Simulation summary

1. SrZn2O3 [Immm], Al on Zn's site: DD-RSH-CAM ε(0/+) − E_v 4.37 eV, E_c − ε(0/+) 0.01 eV
2. tetragonal ordered BeTe0.75Se0.25 [P-4m2, tetragonal], (001)-oriented surface, a half-occupied layer of Be termination above Te, Be, Te, Be and Te, from the bulk band edges: DFT (r2SCAN) E_vac − E_VBM 5.2 eV
3. beta-lithium orthotantalate [C2/c, monoclinic], native Ta interstitial (Ta_i): r2SCAN with HSE06 band edges ε(0/+) − E_v 4.88 eV, E_c − ε(0/+) 1.33 eV, ε(3−/2−) − E_v 5.80 eV, E_c − ε(3−/2−) 0.41 eV
4. triclinic lithium ditungstate [P-1, triclinic], S substituting for O (S_O), Wyckoff site 2i, x = 0.08, y = 0.71, z = 0.87: hybrid DFT (HSE06) (remark: further charges may be stable) ε(2+/4+) − E_v 1.92 eV, E_c − ε(2+/4+) 3.19 eV, ε(0/2+) − E_v 1.93 eV, E_c − ε(0/2+) 3.18 eV
5. monoclinic hafnium oxide, In–F defect pair (In_Hf–F_i): hybrid DFT (HSE06) (remark: In_Hf–F_i(0) can rearrange into a lower defect; the host may rearrange around In_Hf–F_i(0); In_Hf–F_i can rearrange into a lower defect) total magnetisation (charge state 0) 0 μB
6. Be4TeO7 [F-43m], (110) surface, ending in half a plane of Be2O4 over Be2TeO3, from the bulk band edges: hybrid DFT (HSE06) E_vac − E_VBM 9.5 eV
7. trigonal Mg2ZnO3 [P-3m1, trigonal], native Zn interstitial (Zn_i): r2SCAN with HSE06 band edges (remark: further charges may be stable) no. of unpaired e⁻ (charge +2) 0.00, no. of unpaired e⁻ (charge +1) 1
8. wurtzite magnesium telluride, self-localized hole: r2SCAN+rVV10 (remark: no self-trapped carrier was found) E_ST 0.00 eV
9. rhombohedral Zn2In2S5 [R3m, rhombohedral], vacancy on the S sublattice (V_S), Wyckoff 3a (0, 0, 0.95), at the chemical potential limit that most favors the defect: r2SCAN+rVV10 with HSE06 band edges (remark: further charges may be stable; The perfect crystal gains by a distortion that a defect or a carrier set off in another calculation, so it is probably unstable at 0 K, and these numbers are for the undistorted form) formation energy (E_F = E_g/2) 1.56 eV
10. orthorhombic yttrium metaborate [Ibam, orthorhombic], (010)-oriented surface, B termination above O: DFT (r2SCAN) outward relaxation of surface B atoms relative to the slab center -0.41 Å
11. orthorhombic tin selenide [Pnma, orthorhombic]: r2SCAN+rVV10 E_exfol 32.1 meV/Å², layer exfoliation energy (ΔE_exf) 151 meV per atom, monolayer ionization energy 4.66 eV
12. hexagonal ScRh6P4 [P-6, hexagonal], Fe in dilute solid solution: DFT (r2SCAN) (remark: it replaces Rh; with a chemical potential of -0.95 eV for the replaced atom) heat of solution ΔH_sol from the pure element -0.15 eV